Simulation summary

[PBEsol] CoMg₃O₄ in Pm: max. atomic spin moment ms = 2.199 Bohr magnetons
[PBE+U] Li₅VO₄ in Pmn2₁: max. atomic spin moment ms = 1.840 Bohr magnetons
[HSE06] GeCr₂SiS₆ in R3 (remark: not the ground state): max. atomic spin moment ms = 3.156 Bohr magnetons
[PBE0] NaMn7O7F in P3m1 (remark: not the ground state): max. atomic spin moment ms = 4.567 Bohr magnetons
[r2SCAN] Cd₂MnO₄ in Fmmm, at 7.5 GPa: max. atomic spin moment ms = 2.664 Bohr magnetons
[PBEsol] CaFeF4 in I4/mcm, -1.2% biaxial strain in the (001) plane: max. atomic spin moment ms = 3.645 Bohr magnetons, total energy per atom referenced to zero strain = 2.171 meV atom⁻¹, average in-plane stress (tensile positive) = -1.769 GPa
[PBE] RuMnGa₂ in P4/mmm, at 6 GPa (remark: doubtful): max. atomic spin moment ms = 2.464 Bohr magnetons
[PBE] Nb₂Ni₁₂P₇ in P-6: max. atomic spin moment ms = 0.000 Bohr magnetons